DFT results

monoclinic AgSr2 in C2/m, monoclinic | PET-OMAD-S (machine-learned potential) (remark: without LO-TO splitting) | maximum zone-center phonon frequency (no LO-TO splitting) 112 cm⁻¹